Within GGA-PBEsol, Ti_Hf in tetragonal CaHfIr (No. 129) (1 of 8 replaced) is found to have a ΔE_sub of 0.20 eV. Within SevenNet-l3i5 (machine-learned potential), Sb substituting for Si in LaCu2GeSi (I4mm) (1 in 5) is found to have a ΔE_sub of 0.15 eV. Within HSE, a vanadium atom occupying a titanium lattice site in tetragonal HfTiN₂O (No. 107) (1 of 5 replaced) (remark: doubtful: it includes the strain energy of another functional's geometry) is found to have a ΔE_sub of 1.72 eV. Rh_Nb in trigonal lithium niobate (1 of 8 replaced) was studied in GGA-PBEsol, where its ΔE_sub equals 8.44 eV. Within GGA-PBEsol, Cu_Zn in orthorhombic ScAg₂ZnF₇ (No. 44) (1 of 4 replaced) is found to have a ΔE_sub of 2.49 eV. Cu substituting for Fe (14-fold site) in TiTa2Fe3 (P4/mmm) (1 in 12) was studied in r²SCAN (remark: doubtful), where its ΔE_sub equals 0.48 eV. Within HSE, Ag_Zn (next to 4 Nb and 8 Zn) in tetragonal ZrNbZn₆ (No. 123) (1 of 24 replaced) (remark: doubtful: it includes the strain energy of another functional's geometry) is found to have a ΔE_sub of 1.06 eV. Ge_Sn in hexagonal CaPd₂Sn (No. 194) (1 of 8 replaced) was studied in HSE, where its ΔE_sub equals 0.36 eV. Ge_N in rhombohedral manganese carbodiimide (MnCN₂) (No. 166) (1 of 16 replaced) was studied in PET-OMat-S (machine-learned potential), where its ΔE_sub equals 3.81 eV. Ba substituting for Cs in Cs2CaF4 (I4/mmm) (1 in 10) was studied in GGA-PBEsol, where its ΔE_sub equals 0.72 eV. Hg_Al in tetragonal SrRhAl₄Si₂ (No. 123) (1 of 16 replaced) was studied in GGA-PBEsol, where its ΔE_sub equals 0.85 eV. Within GGA-PBEsol, As_Ge (next to 2 Ge and 2 Si) in monoclinic Sn₃Ge₄Si₅ (No. 6) (1 of 8 replaced) is found to have a ΔE_sub of 0.37 eV.